Computed values

When gaseous NbF4(NEtMe)⁻ (doublet, anion of: (ethylmethylamido)tetrafluoroniobium) is calculated with ωB97X-D3(BJ), the largest fluorine–niobium–nitrogen bond angle is 112 degrees.